Computed values

* monoclinic HfO2(001)/amorphous SiO2 stack, Hf atom (bonded to 6 O at 2.04 to 2.17 Å; 2.2 Å from the defect's centre; 6.2 Å into the monoclinic HfO2 from the other interface) at an O vacancy (charge +1; spin moment 1 μB; 5.9 Å into the monoclinic HfO2 from the interface) in a stack: HSE06 ΔSCF (remark: atoms' shifts narrowly missed their lab check; one small model of the interface; the mean of any spin-split line; includes a move of the unpaired electrons, which photoemission may not show; the frozen core made Hf's shifts 21% too large in test molecules) Hf 4f CLS vs. the average BE in the defect-free m-HfO2 interior 0.04 eV
* wurtzite aluminum nitride (No. 186), (Ca(Al) + Hf(Al)) complex, charge 0, atom: Hf with 5 N at 1.98 to 2.84 Å, part of the defect: r²SCAN ΔSCF (remark: such values missed their lab check, which had only other elements; the frozen core may make Hf's shifts 10 to 20% too large) Hf 4f XPS chemical shift vs. Hf on the Al site (q = +1) -0.77 eV, Hf 4f initial-state CLS vs. Hf_Al (q = +1) -0.75 eV, final-state screening term in ΔEB(Hf 4f) relative to Hf_Al(q = +1) -0.02 eV
* amorphous SiO2 with an orthorhombic Hf0.5Zr0.5O2(100) overlayer, Hf atom (bonded to 7 O at 1.99 to 2.61 Å and 1 F at 2.17 Å; bonded to the added F; 0.7 Å into the orthorhombic Hf0.5Zr0.5O2 from the interface) at an O vacancy with added F (charge +1; 0.7 Å into the orthorhombic Hf0.5Zr0.5O2 from the interface) in a stack: PBEsol ΔSCF on HSE06 geometries (remark: atoms' shifts narrowly missed their lab check; one small model of the interface; the alloy is an ordered stand-in; the frozen core made Hf's shifts 21% too large in test molecules) Hf 4f core-level binding-energy shift relative to the mean line inside the defect-free orthorhombic Hf0.5Zr0.5O2 0.94 eV, ground-state part of the Hf 4f core-level binding-energy shift vs. the average line in pristine orthorhombic Hf0.5Zr0.5O2 0.78 eV, total minus initial-state Hf 4f binding-energy shift, both referenced to the average inside orthorhombic Hf0.5Zr0.5O2 without the defect 0.16 eV